Computed values

ZrTa4Nb5 [P4/mmm] by DFT (r2SCAN) -> interband contribution to ε_2 at 0.5 eV 99, interband contribution to ε_2 at 0.75 eV 35, interband contribution to ε_2 at 1 eV 19, interband contribution to ε_2 at 1.25 eV 15, interband contribution to ε_2 at 1.5 eV 12, interband contribution to ε_2 at 2 eV 11
Cu3Ni [P2/m, #10] by DFT (r2SCAN) -> interband contribution to ε_2 at 0.5 eV 42, interband contribution to ε_2 at 0.75 eV 35, interband contribution to ε_2 at 1 eV 33, interband contribution to ε_2 at 1.25 eV 27, interband contribution to ε_2 at 1.5 eV 23, interband contribution to ε_2 at 2 eV 16
In9Zn2Sr3 [Immm, #71] by DFT (r2SCAN) -> interband contribution to ε_2 at 3 eV 13, interband contribution to ε_2 at 5 eV 3.4
SrRh2SiAs [I4mm] by DFT (r2SCAN) -> interband contribution to ε_2 at 3 eV 10, interband contribution to ε_2 at 5 eV 6.2
In2Cu2Pt4B [I4/mmm, #139] by DFT (r2SCAN) -> interband contribution to ε_2 at 3 eV 10, interband contribution to ε_2 at 5 eV 8.5
Zn8Ca3Sr [P3m1, #156] by DFT (r2SCAN) -> interband contribution to ε_2 at 3 eV 5.7, interband contribution to ε_2 at 5 eV 5.6
Ag2SbTe [Amm2, #38] by DFT (r2SCAN) -> interband contribution to ε_2 at 3 eV 11, interband contribution to ε_2 at 5 eV 6.4
Sc6Ge2P3Se [C2/m, #12] by DFT (r2SCAN) -> interband contribution to ε_2 at 0.5 eV 35, interband contribution to ε_2 at 0.75 eV 22, interband contribution to ε_2 at 1 eV 17, interband contribution to ε_2 at 1.25 eV 12, interband contribution to ε_2 at 1.5 eV 11, interband contribution to ε_2 at 2 eV 12
Au8Pd2Mg [Immm, #71] by DFT (r2SCAN) -> interband contribution to ε_2 at 3 eV 10, interband contribution to ε_2 at 5 eV 5.0
Zn5Mg7Ca [Imm2, #44] by DFT (r2SCAN) -> interband contribution to ε_2 at 3 eV 7.4, interband contribution to ε_2 at 5 eV 1.8
Ca3Ni2Ga4 [C2/m] by DFT (r2SCAN) -> interband contribution to ε_2 at 0.5 eV 76, interband contribution to ε_2 at 0.75 eV 38, interband contribution to ε_2 at 1 eV 31, interband contribution to ε_2 at 1.25 eV 20, interband contribution to ε_2 at 1.5 eV 16, interband contribution to ε_2 at 2 eV 14
SnCuMg [P-62m, #189] by DFT (r2SCAN) -> interband contribution to ε_2 at 3 eV 16, interband contribution to ε_2 at 5 eV 4.8
Sn3GaMg2 [P4/mmm, #123] by DFT (r2SCAN) -> interband contribution to ε_2 at 3 eV 9.7, interband contribution to ε_2 at 5 eV 2.1
PrMgRh [Pnma] by DFT (r2SCAN) -> interband contribution to ε_2 at 3 eV 15, interband contribution to ε_2 at 5 eV 4.7
ZnCa3Ge3 [C2/m, #12] by DFT (r2SCAN) -> interband contribution to ε_2 at 0.5 eV 17, interband contribution to ε_2 at 0.75 eV 14, interband contribution to ε_2 at 1 eV 12, interband contribution to ε_2 at 1.25 eV 12, interband contribution to ε_2 at 1.5 eV 11, interband contribution to ε_2 at 2 eV 18
Ag2SrLi2Sb2 [R-3m, #166] by DFT (r2SCAN) -> interband contribution to ε_2 at 0.5 eV 0.66, interband contribution to ε_2 at 0.75 eV 0.39, interband contribution to ε_2 at 1 eV 1.0, interband contribution to ε_2 at 1.25 eV 1.5, interband contribution to ε_2 at 1.5 eV 2.7, interband contribution to ε_2 at 2 eV 16
Fe3Ta2Ge [P63/mmc, #194] by DFT (r2SCAN) -> interband contribution to ε_2 at 3 eV 15, interband contribution to ε_2 at 5 eV 10
Hf3Y5N8 [R-3m, #166] by DFT (r2SCAN) -> interband contribution to ε_2 at 3 eV 1.6, interband contribution to ε_2 at 5 eV 4.2
Sn2In4Sr3 [C2/m, #12] by DFT (r2SCAN) -> interband contribution to ε_2 at 3 eV 15, interband contribution to ε_2 at 5 eV 4.3
Pt8Ge [I4/mmm, #139] by DFT (r2SCAN) -> interband contribution to ε_2 at 3 eV 14, interband contribution to ε_2 at 5 eV 6.1
Mo3W6Nb2 [C2/m, #12] by DFT (r2SCAN) -> interband contribution to ε_2 at 0.5 eV 75, interband contribution to ε_2 at 0.75 eV 43, interband contribution to ε_2 at 1 eV 40, interband contribution to ε_2 at 1.25 eV 34, interband contribution to ε_2 at 1.5 eV 31, interband contribution to ε_2 at 2 eV 27
Sc2YSe4 [Cmcm, #63] by DFT (r2SCAN) -> interband contribution to ε_2 at 3 eV 3.7, interband contribution to ε_2 at 5 eV 9.1
Mn4V3Ge [Pmmm, #47] by DFT (r2SCAN) -> interband contribution to ε_2 at 0.5 eV 36, interband contribution to ε_2 at 0.75 eV 29, interband contribution to ε_2 at 1 eV 26, interband contribution to ε_2 at 1.25 eV 23, interband contribution to ε_2 at 1.5 eV 21, interband contribution to ε_2 at 2 eV 23
Pd3NiTe2 [Ibam, #72] by DFT (r2SCAN) -> interband contribution to ε_2 at 0.5 eV 73, interband contribution to ε_2 at 0.75 eV 36, interband contribution to ε_2 at 1 eV 27, interband contribution to ε_2 at 1.25 eV 22, interband contribution to ε_2 at 1.5 eV 16, interband contribution to ε_2 at 2 eV 11
NiAsTe [Pmn21, #31] by DFT (r2SCAN) -> interband contribution to ε_2 at 3 eV 17, interband contribution to ε_2 at 5 eV 7.4
τ-boride AlNi20B14 by DFT (r2SCAN) -> interband contribution to ε_2 at 0.5 eV 100, interband contribution to ε_2 at 0.75 eV 65, interband contribution to ε_2 at 1 eV 42, interband contribution to ε_2 at 1.25 eV 27, interband contribution to ε_2 at 1.5 eV 21, interband contribution to ε_2 at 2 eV 15
GaScY2O [P4/mmm, #123] by DFT (r2SCAN) -> interband contribution to ε_2 at 0.5 eV 1.4, interband contribution to ε_2 at 0.75 eV 9.0, interband contribution to ε_2 at 1 eV 19, interband contribution to ε_2 at 1.25 eV 23, interband contribution to ε_2 at 1.5 eV 25, interband contribution to ε_2 at 2 eV 25
Mo2VSi [Ama2, #40] by DFT (r2SCAN) -> interband contribution to ε_2 at 3 eV 27, interband contribution to ε_2 at 5 eV 10
Ti3Al [I4/mmm] by DFT (r2SCAN) -> interband contribution to ε_2 at 3 eV 15, interband contribution to ε_2 at 5 eV 6.8
PdRhNb2 [P4/mmm, #123] by DFT (r2SCAN) -> interband contribution to ε_2 at 0.5 eV 59, interband contribution to ε_2 at 0.75 eV 36, interband contribution to ε_2 at 1 eV 37, interband contribution to ε_2 at 1.25 eV 52, interband contribution to ε_2 at 1.5 eV 47, interband contribution to ε_2 at 2 eV 28
Sn2NiCa [Cmcm, #63] by DFT (r2SCAN) -> interband contribution to ε_2 at 3 eV 15, interband contribution to ε_2 at 5 eV 8.1
AlCuPtPd [F-43m, #216] by DFT (r2SCAN) -> interband contribution to ε_2 at 3 eV 8.4, interband contribution to ε_2 at 5 eV 5.0